[PBE+D3(BJ)] InGa3Se4 (P3m1), neutral Se vacancy (site 4 of 4), 32-atom cell: mean radial displacement of the defect's first coordination shell (positive outward) = -0.266 Å, maximum change in position of a host atom = 0.276 Å
[PBE] VTiCN (No. 160), O at the N position, 25% O-doped: mean density of states in a window of roughly ±0.4 eV centred on EF = 0.363 states/eV per atom
[PET-OMat-S (machine-learned potential)] HfNi2Sb(10-10) slab (No. 194), film 7.3 angstroms in thickness: surface energy γ = 1.9 J/m^2
[PBE] Sc2TaNbO8 (Immm), (001) surface, 3.4 Å film: calculated band-gap energy = 2.2 eV
[MACE-MPA-0 (machine-learned potential)] PdPt2Ni(110) slab (No. 47), film 4.5 angstroms in thickness: surface energy γ = 1.5 J/m^2
[LDA] In3Ga2PAs4(100) slab (No. 44), film 6.3 angstroms in thickness: calculated direct band gap = 0.684 eV
[PET-OMat-S (machine-learned potential)] AlWCN(11-20) slab (No. 156), film 4.7 angstroms in thickness: surface energy γ = 1.7 J/m^2
[PBEsol] Li3Ag (No. 225), neutral Ag-on-Li antisite (next to 8 Li), 32-atom host supercell: mean density of states in a window of roughly ±0.4 eV centred on EF = 0.366 states/eV per atom
[PET-OMAD-S (machine-learned potential)] AlGa3Sb4 (No. 215), neutral Li interstitial, 32-atom cell, chemical potentials of the pure elements: defect formation enthalpy ΔHf = -0.7 eV
[PBE] L12 Pt3Ni (remark: not the ground state): volume per atom = 15 Å³ per atom
[PBEsol] KF (Fm-3m): a = 5.299 Å, ρ = 2.593 g/cm3, average distance from each atom to its closest neighbor = 2.650 Å, separation of the closest pair of atoms = 2.650 Å; vs experiment: a = 5.351 Å (rock salt), density = 2.48 g/cm³ (NaCl type, 293 K)
[PBEsol] In3Al3As2Sb4 (Cm) (remark: doubtful: it includes the strain energy of another functional's geometry): formation enthalpy = -0.1 eV/atom